DFT results

Task: estimate the r2SCAN+rVV10 result for WTiMo2S8 (Pm, monoclinic).
Answer: electronic density of states near the Fermi level (within about 0.4 eV) 0.381 states/eV per atom

Q: What does WC give for HfZr2N3 (P2/m, monoclinic)?
A: The electronic density of states near the Fermi level (within about 0.4 eV) is 0.306 states/eV per atom.